* amorphous In-Ga-Zn oxide (In:Ga:Zn = 1:4:1), Ga atom (bonded to 3 O and 1 H; to 4 O without the defect; 1.48 Å from the defect) at an O vacancy holding one H (charge -1; as H on metal; the missing O was bonded to 2 Ga and 1 Zn; nearest metals Ga at 1.5 Å, Ga at 1.5 Å, Zn at 2.1 Å, Zn at 3.5 Å and Zn at 3.6 Å): DFT (r2SCAN) (remark: such values missed their lab check; a learned potential made the glass; metals trap two of the electrons, and in HSE06 such forms are almost never as stable as charge +1) C_Q(⁷¹Ga) 8.8 MHz, electric-field-gradient (EFG) asymmetry η 0.54
* amorphous GaZnO_x (Ga/Zn = 5/1), Ga atom (bonded to 4 O at 1.80 to 1.85 Å), defect-free, quenched sample 7: r2SCAN with semicore states (remark: such values missed their lab check; a learned potential made the glass) C_Q(⁷¹Ga) 14.3 MHz
* Ga2O3 (amorphous), Ga atom (bonded to 5 O; 3.97 Å from the defect) at an O vacancy holding two H (charge +2; as one H on metal and a hydroxyl; the missing O was bonded to 3 Ga; nearest metals Ga at 1.8 Å, Ga at 1.8 Å, Ga at 2.3 Å, Ga at 2.9 Å and Ga at 3.3 Å): DFT (r2SCAN) (remark: such values missed their lab check; a learned potential made the glass) C_Q(⁷¹Ga) 19.4 MHz, electric-field-gradient (EFG) asymmetry η 0.20
* amorphous GaZnO_x (Ga/Zn = 2/1), Ga atom (bonded to 4 O at 1.81 to 1.87 Å) (the 2nd highest in coupling of 4 such), defect-free, quenched sample 6: LAK on r2SCAN geometries (remark: such values missed their lab check; a learned potential made the glass) C_Q(⁷¹Ga) -13.4 MHz
* amorphous InGaO_x (In/Ga = 1/5), Ga atom (bonded to 4 O at 1.82 to 1.89 Å) (the 4th highest in coupling of 4 such), defect-free, quenched sample 4: LAK on r2SCAN geometries (remark: such values missed their lab check; a learned potential made the glass) C_Q(⁷¹Ga) -11.5 MHz
* amorphous InGaO_x (In/Ga = 1/1), Ga atom (bonded to 5 O at 1.83 to 1.98 Å), defect-free, quenched sample 6: r2SCAN with semicore states (remark: such values missed their lab check; a learned potential made the glass) C_Q(⁷¹Ga) 30.7 MHz
* amorphous In-Ga-Zn oxide (In:Ga:Zn = 2:3:1), Ga atom (bonded to 4 O at 1.82 to 1.87 Å) (the lower in coupling of 2 such), defect-free, quenched sample 5: r2SCAN with semicore states (remark: such values missed their lab check; a learned potential made the glass) C_Q(⁷¹Ga) -12.2 MHz
* amorphous In-Ga-Zn oxide (In:Ga:Zn = 1:2:1), Ga atom (bonded to 4 O; 3.49 Å from the defect) at an O vacancy with two H 2.2 and 4.7 Å away (charge +2; as one H on metal and a hydroxyl; the missing O was bonded to 2 In, 1 Ga and 1 Zn; the metals nearest to the vacant site are Zn at 2.0 Å, Ga at 2.1 Å, In at 2.5 Å, In at 2.9 Å and Ga at 3.2 Å): DFT (r2SCAN) (remark: such values missed their lab check; a learned potential made the glass) C_Q(⁷¹Ga) 12.8 MHz, electric-field-gradient (EFG) asymmetry η 0.75
* InGaZnO4 in a low-density amorphous state at 4.75 g/cm³, Ga atom (bonded to 5 O; 3.46 Å from the defect) at an O vacancy (charge +2; the missing O was bonded to 1 In, 1 Ga and 2 Zn; nearest metals Zn at 1.9 Å, Ga at 2.2 Å, In at 2.6 Å, Zn at 2.7 Å and Zn at 3.0 Å): HSE06 on r2SCAN geometries (remark: such values missed their lab check; a learned potential made the glass; includes a lasting rearrangement of the glass) C_Q(⁷¹Ga) -21.1 MHz
* amorphous InGaO_x (In/Ga = 2/1), Ga atom (bonded to 5 O; 2.54 Å from the defect) at an O vacancy with one H 2.8 Å away (charge -1; as H on metal; the missing O was bonded to 2 In and 2 Ga; the metals nearest to the vacant site are In at 1.8 Å, Ga at 1.9 Å, In at 2.2 Å, Ga at 2.5 Å and Ga at 3.6 Å): DFT (r2SCAN) (remark: such values missed their lab check; a learned potential made the glass; metals trap two of the electrons, and in HSE06 such forms are almost never as stable as charge +1; includes a lasting rearrangement of the glass) C_Q(⁷¹Ga) 20.1 MHz, electric-field-gradient (EFG) asymmetry η 0.40
* amorphous 3:2:1 indium-gallium-zinc oxide, Ga atom (bonded to 5 O at 1.84 to 2.00 Å), defect-free, quenched sample 6: LAK on r2SCAN geometries (remark: such values missed their lab check; a learned potential made the glass) C_Q(⁷¹Ga) -15.7 MHz
* amorphous 5:1:6 indium-gallium-zinc oxide, Ga atom (bonded to 4 O at 1.82 to 1.88 Å), defect-free, quenched sample 6: r2SCAN with semicore states (remark: such values missed their lab check; a learned potential made the glass) C_Q(⁷¹Ga) -10.1 MHz
* amorphous GaZnO_x (Ga/Zn = 1/1), Ga atom (bonded to 4 O; 3.45 Å from the defect) at an O vacancy holding one H (charge +1; as H on metal; the missing O was bonded to 1 Ga and 2 Zn; nearest metals Zn at 1.6 Å, Zn at 1.9 Å, Ga at 2.8 Å, Ga at 3.2 Å and Ga at 3.4 Å): HSE06 on r2SCAN geometries (remark: such values missed their lab check; a learned potential made the glass; includes a lasting rearrangement of the glass) C_Q(⁷¹Ga) 19.9 MHz
* amorphous GaZnO_x (Ga/Zn = 1/2), Ga atom (bonded to 4 O; 2.36 Å from the defect) at an O vacancy holding one H (charge +1; as H on metal; the missing O was bonded to 2 Ga and 1 Zn; nearest metals Zn at 1.9 Å, Ga at 2.0 Å, Ga at 2.4 Å, Zn at 3.2 Å and Ga at 3.3 Å): HSE06 on r2SCAN geometries (remark: such values missed their lab check; a learned potential made the glass) C_Q(⁷¹Ga) 25.1 MHz
* amorphous 1:3:6 indium-gallium-zinc oxide, Ga atom (bonded to 4 O; 2.56 Å from the defect) at interstitial H (charge +1; as a hydroxyl; nearest metals Zn at 2.3 Å, Ga at 2.5 Å, Ga at 2.6 Å, Zn at 2.7 Å and Ga at 3.1 Å): LAK on r2SCAN geometries (remark: such values missed their lab check; a learned potential made the glass) C_Q(⁷¹Ga) -9.4 MHz
* amorphous InGaO_x (In/Ga = 1/2), Ga atom (bonded to 5 O; to 4 O without the defect; 3.24 Å from the defect) at an O vacancy (charge +2; the missing O was bonded to 1 In and 2 Ga; nearest metals In at 2.4 Å, Ga at 2.5 Å, Ga at 2.6 Å, Ga at 2.8 Å and Ga at 3.2 Å): HSE06 on r2SCAN geometries (remark: such values missed their lab check; a learned potential made the glass; includes a lasting rearrangement of the glass) C_Q(⁷¹Ga) 23.5 MHz
* amorphous 1:1:4 indium-gallium-zinc oxide, Ga atom (bonded to 4 O; 3.84 Å from the defect) at an O vacancy with one H 3.6 Å away (charge -1; as H on metal; the missing O was bonded to 2 In and 2 Zn; the metals nearest to the vacant site are In at 1.8 Å, In at 2.1 Å, Zn at 2.3 Å, Zn at 2.4 Å and In at 3.5 Å): HSE06 on r2SCAN geometries (remark: such values missed their lab check; a learned potential made the glass; it may ionize in a larger cell; metals trap two of the electrons, and in HSE06 such forms are almost never as stable as charge +1) C_Q(⁷¹Ga) 18.9 MHz